First-principles data

YSc2GeC (space group P4/mmm)
functional: r2SCAN meta-GGA
modulus of elasticity in shear: 79.5 GPa
Young's modulus (Y): 189 GPa
Poisson ratio (ν): 0.19
density: 4.58 g cm⁻³
K: 101 GPa
universal anisotropy index (5G_V/G<sub>R</sub> + K<sub>V</sub>/K<sub>R</sub> − 6): 0.21

LaAuOTe (space group Cmme, #67)
functional: HSE06 hybrid DFT
theoretical band gap E<sub>g</sub>: 1.17 eV

Ba<sub>6</sub>BiAs<sub>2</sub>P (space group P2<sub>1</sub>/c, #14)
functional: r²SCAN+rVV10
average Bader charge of Ba: 1.26 e
average Bader charge of Bi: -1.83 e
average Bader charge of As: -1.91 e
average Bader charge of P: -1.94 e

Zr<sub>2</sub>Ir<sub>4</sub>Zn<sub>3</sub> (space group C2/m, #12)
functional: r2SCAN meta-GGA
Zr 4d partial density of states at the Fermi level per eV per Zr atom: 0.44
Ir 5d partial density of states at the Fermi level per eV per Ir atom: 0.41
Zn 3d partial density of states at the Fermi level per eV per Zn atom: 0.011

ScNbAs<sub>2</sub> (space group R3m, #160)
functional: r2SCAN meta-GGA
Sc 3d partial density of states at the Fermi level per eV per Sc atom: 0.073
Nb 4d partial density of states at the Fermi level per eV per Nb atom: 0.058
As 4s partial density of states at the Fermi level per eV per As atom: 0.00
As 4p partial density of states at the Fermi level per eV per As atom: 0.005

RbPuSbO<sub>6</sub> (space group Imma, #74)
functional: r2SCAN meta-GGA
theoretical band gap E<sub>g</sub>: 0.72 eV

La<sub>2</sub>PdAuZn<sub>4</sub> (space group Amm2, #38)
functional: r2SCAN meta-GGA
La 5d orbital occupancy per atom: 2.7
barycentre of the filled part of the La 5d band referenced to the Fermi energy: -2.41 eV
La 4f orbital occupancy per atom: 0.2
barycentre of the filled part of the La 4f band referenced to the Fermi energy: -1.74 eV
Pd 4d orbital occupancy per atom: 9.4
barycentre of the filled part of the Pd 4d band referenced to the Fermi energy: -3.23 eV

Cs<sub>3</sub>Mn<sub>2</sub>H<sub>9</sub> (space group P6<sub>3</sub>/mmc, #194)
functional: HSE06 hybrid DFT
theoretical band gap E<sub>g</sub>: 2.34 eV

RbCrUO<sub>6</sub>(OH)·H<sub>2</sub>O (space group P2<sub>1</sub>/c, #14)
functional: r2SCAN meta-GGA
electron density-of-states effective mass: 10 m₀
conduction-band effective DOS at 300 K: 8.3e+20 cm^-3
energy offset of the second conduction band from the first: 0.00 eV
hole effective mass m<sub>h</sub>*: 21 m₀
DOS effective mass m*<sub>DOS</sub> (holes): 14 m₀
hole effective density of states (Nv) at 300 K: 1.4e+21 cm^-3

Ra3Ti3O8 (space group P-1)
functional: HSE06 hybrid DFT
theoretical band gap E<sub>g</sub>: 0.65 eV

La<sub>2</sub>Rh<sub>3</sub>IrSi<sub>4</sub> (space group P-4m2, #115)
functional: r2SCAN meta-GGA
La 5d orbital occupancy per atom: 2.2
barycentre of the filled part of the La 5d band referenced to the Fermi energy: -3.04 eV
La 4f orbital occupancy per atom: 0.2
barycentre of the filled part of the La 4f band referenced to the Fermi energy: -2.37 eV
Rh 4d orbital occupancy per atom: 8.3
barycentre of the filled part of the Rh 4d band referenced to the Fermi energy: -3.47 eV

Ti2Co2Pd (space group P4/mbm)
functional: r2SCAN meta-GGA
reflectivity at 450 nm: 58 %
reflectivity at 550 nm: 54 %
reflectivity at 633 nm: 56 %
reflectivity at 650 nm: 57 %